First-principles data

When interstitial Co diffusion in cubic BAs in No. 216 (path: the lowest for long-range travel, charge +1) is calculated with hybrid DFT (HSE06) (remark: not checked against measurements), the migration barrier is 2.02 eV, the volume of migration, defined as +∂Em/∂p is 3.8 Å^3, the minimum ∂Em/∂ε_biax over orientations, (001) plane, tensile strain positive is -61 meV/%, the biaxial strain sensitivity of the activation energy for migration, (001) plane, tension positive, signed maximum over orientations is -45 meV/%, the lower limit over orientations of the slope of hopping barrier versus tensile strain, uniaxial loading along [110] is -80 meV/% and the largest (most positive) strain coefficient of the migration energy among orientations, under uniaxial tension along [110] is 28 meV/%.
We ran hybrid DFT (HSE06) on C on O's site next to Hf on Zr's site in monoclinic ZrO2 in P21/c (charge +1, spin 1/2, on the O site with 3 Zr at a mean 2.09 Å, about C1 symmetry, nucleus: Zr with 7 O at 2.04 to 2.29 Å, 3.15 Å from the atom with the most spin) (remark: the isotropic part is numerically unsure by about 3 MHz; the isotropic part lacks core polarization) and found that its a_iso(⁹¹Zr) is -16.4 MHz.
We ran DD-r²SCAN + one-dimensional multiphonon theory with HSE06 coupling on interstitial H adjacent to antisite Si on the C sublattice in 4H-SiC (quasi-cubic (k) C site, total magnetic moment 0 μB for q = +1 and 1 μB for q = 0, metastable configuration for q = 0) (remark: one charge is never the lowest (negative U); other routes probably dominate; such values missed their lab check badly, and real capture can be far faster) and found that its hole capture cross-section σp at room temperature via direct multiphonon emission, defect charge q = 0 before capture is 4.2e-20 cm².
When the gas-phase oxidative addition Rh(Me-amd)(CO)2 + HI → RhH(Me-amd)I(CO)2 (Me-amd: N,N'-dimethylacetamidinate) is calculated with transition-state theory with Eckart tunneling on r²SCAN-D4//ωB97X-D3(BJ) (remark: the same calculation in ωB97M-V missed its lab check on rates; may be far slower at low pressure), the log10 of the high-pressure-limit rate constant (cm³ molecule⁻¹ s⁻¹) at 100 °C is -12.9, the log10 of the high-pressure-limit rate constant (cm³ molecule⁻¹ s⁻¹) at 200 °C is -13.1, the log10 of the high-pressure-limit rate constant (cm³ molecule⁻¹ s⁻¹) at 300 °C is -13.2 and the log10 of the high-pressure-limit rate constant (cm³ molecule⁻¹ s⁻¹) at 400 °C is -13.3.
When near-interfacial O_i defect in an a-Al2O3/a-In3GaZn2O8 stack (2.5 Å into the amorphous In3GaZn2O8 from interface 2, bonded to 1 Ga + 2 In + 1 Zn at charge +1, bonded to 3 In + 1 Zn at charge -2) is calculated with hybrid DFT (HSE06) (remark: one site in one model; a metastable level; the glass itself may hold the carrier; not converged with the cell's size; this method missed its lab check), the defect level (-1/-2) above EV of a-In3GaZn2O8 is 1.33 eV, the EC − Et (-1/-2, a-In3GaZn2O8) is 0.94 eV, the defect level (-1/-2) above EV of a-Al2O3 is 1.82 eV and the EC − Et (-1/-2, a-Al2O3) is 3.62 eV.
When single Pt adatom on suspended monolayer 1H (trigonal prismatic) MoS2 with one Mo site occupied by Re is calculated with r²SCAN+rVV10 (remark: this method missed its lab check; a lower state that displaces an atom of the sheet isn't counted), the energy change from an adatom on the pristine sheet to the most stable site is -0.10 eV.
When an added Au atom in a-SiCN:H (H content 39 at.%) (charge 0 e, most stable site in each amorphous cell, cell-averaged) is calculated with DFT (r2SCAN) (remark: this method missed its lab check; the glass is a bond-switching model; charge or spin leaves the guest in some cells), the distance from Au to its nearest neighbor is 1.74 Å.
We ran PBEsol ΔSCF on r²SCAN+rVV10 geometries on an F atom (bonded to Hf of the surface) of reacted F2 (split into 2 × F (on Hf)) on bare (001) surface of monoclinic HfO2 (at a coverage of 0.95/nm²) (remark: not checked against measurements; the surface is metastable, as it has a lower form; other products may be lower) and found that its F 1s core-level shift with respect to F bound to another F in gaseous F2 is -6.92 eV.
When Al on Si's site next to Al on Si's site in Si2N2O in Cmc21 (charge -1, spin 1/2, about C1 symmetry, nucleus: Al with 1 O at 1.70 Å and 3 N at 1.81 to 1.88 Å, part of the defect, 1.88 Å from the atom with the most spin) is calculated with r²SCAN on HSE06 geometries, the ²⁷Al quadrupolar coupling constant is 8.48 MHz and the spin-up minus spin-down electron count in the atom's Voronoi cell is -0.003 electrons.
When Ir substituting for one Si atom at a depth of 3.0 Å in Co/Si-terminated CoSi(100) is calculated with rev-vdW-DF2 (remark: this method missed its lab check on pure metals), the impurity segregation energy, E(this site) − E(same site type 4.4 Å deep) is -0.09 eV.
When HfO2 (polar orthorhombic Pca2₁) doped with In on 6.25% of the cation sublattice and charge-balanced by vacancies on 1.56% of O sites ((001) thin film, in-plane biaxial strain -2%, one Hf30In2O63 quasirandom supercell, homogeneous ferroelectric switching along the polar/spacer layer-exchange path) is calculated with DFT (LDA) (remark: the same calculation in r2SCAN+rVV10 missed its lab check; real films switch at far lower fields), the forward-switching intrinsic Ec, from the steepest gradient of the energy–polarization path is 15.1 MV/cm and the intrinsic coercive field for backward switching, from the steepest slope of the energy path is 13.4 MV/cm.
When a near-interface Ga dangling bond (three N neighbours) with an extra H, Si3N4 on GaN(1-100) (z = 0.6 Å into GaN, with z = 0 at interface 1) is calculated with hybrid DFT (HSE06) (remark: one site in one model; shallow levels aren't counted; a lower structure may be missing; the carrier is trapped on other atoms nearby), the equilibrium trap charge state with the Fermi level at Ev of GaN is 1 e and the stable charge state at the CBM of GaN is 0.00 e.
When a C atom (bonded to 3 H and C; one of 6 alike) of intact adsorbed W(NtBu)2(NMe2)2 on clean MgO(100) surface (at a coverage of 0.57/nm²) is calculated with r²SCAN+rVV10, the interatomic distance between bonded C and H atoms is 1.09 Å, the C–C bond length is 1.53 Å and the height z (z = 0 at the top heavy atom of the adsorbate-free surface) is 3.0 Å.
We ran r²SCAN+rVV10 on a gain peak (mostly the O-H stretch of hydrogen-bonded OH bonded to three Al; the lower in wavenumber of 2 such) in the infrared difference spectrum (after less before, reacting groups only, field normal to the surface, 20 cm-1 line width) of the step O-H* + HfCl4 → O-HfCl3* + HCl on hydroxyl-covered α-Al2O3(1-102) with terminal OH at 4.1/nm² and bridge-bonded OH at 4.1/nm² (1.2 nm² supercell) (remark: not checked against measurements; the product may have lower forms) and found that its per-cell gain in infrared absorption intensity, given as that of one equally tall line is 120 km/mol.
When an O atom (bonded to 2 In and 1 Ga; 2.68 Å from the defect) at an O vacancy holding two H (charge 0; as two H on metals; the missing O was bonded to 2 In and 2 Ga; nearest metals Ga at 2.2 Å, In at 2.3 Å, In at 2.4 Å, Ga at 2.5 Å and In at 3.4 Å) in a-In–Ga–Zn–O with cation ratio In:Ga:Zn = 2:3:1 is calculated with DFT (r2SCAN) (remark: such values missed their lab check; a learned potential made the glass), the C_Q (e²qQ/h) of ¹⁷O is 5.58 MHz and the asymmetry parameter of the nuclear quadrupole interaction is 0.20.
We ran r²SCAN on r²SCAN+rVV10 geometries on a surface O atom (bonded to H and Si, and to Ta of the adsorbate; donating an H bond to O; 0.2 Å below the adsorbate-free surface's top heavy atom) beside intact adsorbed TaBr5 on α-cristobalite SiO2(101) with 4.9 single silanols per nm² (coverage 0.61 per nm²) and found that its Bader effective charge of oxygen in the ground state is -1.49 e and its O Bader charge (core-hole state, incl. hole charge) is -1.08 e.